Within DFT-r2SCAN, NdC6N9 (Cmcm, No. 63) is found to have a nearest neighbours (C–N) of 1.16 Å and a nearest neighbours (Nd–N) of 2.52 Å. Within DFT-HSE06, trigonal SrRh$_2$O$_6$ (P$\bar{3}$1m, No. 162) is found to have a theoretical least direct gap of 1.13 eV. Within DFT-r2SCAN, rhombohedral Y$_3$HfFe$_8$ (R3m, No. 160) is found to have a net magnetic moment of 1.18 μB per atom. GaSe2 (P-1) was studied in r2SCAN+rVV10, where its elastic constant (C11) equals 81.8 GPa, its elastic constant (C12) equals 5.8 GPa, its elastic constant (C13) equals 16.3 GPa, its elastic constant (C22) equals 36.8 GPa, its elastic constant (C23) equals 13.1 GPa and its elastic constant (C33) equals 56.3 GPa.